Within r2SCAN, ZnSnGeO5 (space group Pnnm) is found to have a magnetization M of 0.00 μ_B/atom.
orthorhombic PtRuP$_{8}$F$_{24}$ (space group Amm2) was studied in HSE06+D3, where its calculated E$_{g}$^dir equals 2.64 eV, its calculated E$_{g}$ (with SOC) equals 2.64 eV, its ρ$_{calc}$ equals 2.93 g/cm^3 and its energy above the convex hull of competing phases equals 82 meV per atom.
Within r2SCAN, rhombohedral Ca$_{2}$Ni$_{7}$ (space group R-3m) is found to have a ρ$_{calc}$ of 6.51 g/cm^3, an energy above the convex hull of competing phases of -3 meV per atom, a cohesive energy of 4.19 eV per atom and an electronic DOS g(E$_{F}$) of 0.72 per eV per atom.
Within r2SCAN, orthorhombic Co$_{3}$BeSi$_{2}$ (space group P2$_{1}$2$_{1}$2$_{1}$) is found to have a volume per atom of 10.1 A^3/atom.